Calculated properties

We ran HSE06//r2SCAN+rVV10 on hydroxylated wurtzite ZnO(0001), with 5.6 bridging OH per nm², after adsorbing 3.7 HCl per nm² (1.08 nm² cell) (remark: a rebuilt layer, which a real surface needn't reach; the polar slab has an unscreened field) and found that its change in vacuum level on surface modification, aligned to the potential in the slab interior is 2.51 eV.